DFT results

formula & system & theory & remark & sum of the two in-plane components of the infrared intensity per cell [km/mol] \\
\hline
α-cristobalite SiO2(101) surface with 4.9 single silanol groups per nm² & band of the Si-O stretch of OH bonded to Si (mixed with the bend of OH bonded to Si; motion of the slab's own bonds; the lower in wavenumber of 2 such; 2 modes per cell) at the reacting site before the step O-SiMe3* + SiH(NMe2)3 → O-SiH(NMe2)2* + SiMe3(NMe2) (earlier: SiMe3(NMe2) binds at O-H and loses NMe2 as HNMe2), 1.6 nm² cell & PBEsol & not checked against measurements; rough, from few k-points & 300 \\